Calculated properties

We ran r2SCAN on HSE06 geometries on tungsten substituting for hafnium in ferroelectric orthorhombic HfO$_2$ (charge -3, spin 1/2, about C1 symmetry, nucleus: Hf with 7 O at 2.04 to 2.51 Å, 2.94 Å from the atom with the most spin) (remark: hardly checked against measurements for such a metal; the electron may be partly the host's own; the isotropic part lacks core polarization) and found that its ¹⁷⁷Hf isotropic hyperfine parameter a$_{iso}$ is -11.3 MHz and its ¹⁷⁷Hf anisotropic hyperfine parameter b (A∥ = a + 2b) is 0.78 MHz.